Computed values

trigonal Ga3As2Sb [P3m1], (11-20) facet, slab thickness = 4.1 Å | SevenNet-0 (machine-learned potential) | γ_surf 0.35 J/m²
rhombohedral ordered Sn0.2Si0.8C [R3m], substitutional nitrogen on the carbon site (NC) (site 5 of 5), 1 in every 15 substituted | GGA-PBE | lattice constant a 3.190 Å | unit-cell parameter c 39.31 Å | mean dopant-site bond length (CN = 4) 1.956 Å | volumetric strain based on volume per atom -0.488 %
TaMoGe2Si2 [C2/m], (100) surface, 16.3 Å film | GGA-PBEsol | density of electronic states g(E) within roughly 0.2 eV on either side of the Fermi level 0.483 states/eV per atom
cubic aluminum nitride (AlN) [F-43m], (1 1 0) facet, slab thickness = 6.2 Å | LAK | ionisation energy 5.94 eV; vs measured: AlN (P63mc): ionisation energy = 9.5 eV (air-exposed epitaxial film, unchanged after sputter and anneal, synchrotron ARUPS)
orthorhombic Al3AsPSb [C222_1] | GGA-PBEsol (remark: doubtful) | electron effective mass m* 0.34 mₑ
CsCl-type WTa | MACE-MPA-0 (machine-learned potential) | ΔEf -0.11 eV atom⁻¹
monoclinic AlScInN3 [Cm] | PET-OMat-S+D3(BJ) (machine-learned potential) | K0 151 GPa
monoclinic ordered Ga0.5Al0.5Sb [C2] | HSE06@PBE | calculated bandgap 0.88 eV